| Compound | Space group | System | Functional | Remark | Surface energy [J/m²] |
|---|---|---|---|---|---|
| indium gallium aluminum arsenide InGaAlAs3 | #44 | (100)-oriented surface, 8.3 Å thick layer | PBE+D3 | doubtful: it includes the strain energy of another functional's geometry | 0.73 |
| Ti2Ag2SiGe (100) | #31 | 7.6 Å thick layer | r²SCAN | - | 1.66 |
| C16 NiZr2 (101) | - | 6.1 Å thick layer | r²SCAN | doubtful: it includes the strain energy of another functional's geometry | 1.85 |
| ordered Sn0.5Ge0.5O2 (100) | #31 | 4.6 Å thick layer | MACE-MPA-0 (machine-learned potential) | - | 1.46 |
| WGeSi (100) | #129 | 11.4 Å thick layer | GGA-PBE | doubtful: it includes the strain energy of another functional's geometry | 2.20 |
| NiPdGeSi (010) | #31 | 5.7 Å thick layer | r²SCAN | doubtful: it includes the strain energy of another functional's geometry | 1.40 |
| silicon dicarbide (11-20) | #164 | 7.3 Å thick layer | WC | doubtful: it includes the strain energy of another functional's geometry | 2.07 |
| copper germanium selenide (010) | #9 | 17.9 Å thick layer | r²SCAN | - | 0.42 |
| w-boron nitride (10-10) | - | 4.4 Å thick layer | PET-OMat-S (machine-learned potential) | - | -0.39 |
| AlN | Fm-3m | (001) surface, 14.2 Å film | GGA-PBE | doubtful: it includes the strain energy of another functional's geometry | 1.23 |
| MoP2 | Cmc21 | (010) surface, 16.8 Å film | PET-MAD-S 1.6 (machine-learned potential) | - | 1.36 |
| calcium zinc antimonide CaZn2Sb2 | #164 | (11-20)-oriented surface, 6.6 Å thick layer | DFT-LDA | - | 0.66 |
| PbYPS (110) | #123 | 5.8 Å thick layer | rev-vdW-DF2 | doubtful: it includes the strain energy of another functional's geometry | 0.60 |
| gallium vanadium sulfide GaVS4 | #63 | (110)-oriented surface, 5.6 Å thick layer | PET-OMAD-S (machine-learned potential) | - | 0.79 |
| In2Al3As4Sb | R3m | (11-20) surface, 6.4 Å film | GGA-PBE | - | 0.54 |
| Ga3AsSb2 (110) | #36 | 8.3 Å thick layer | GGA-PBEsol | - | 0.50 |